n = 3 Ruddlesden–Popper Sr4Ti3O10, Mg interstitial defect; r2SCAN; volume change on inserting one Mg atom 11.4 Å^3; change in total magnetic moment of the cell on adding one Mg atom 0.65 μB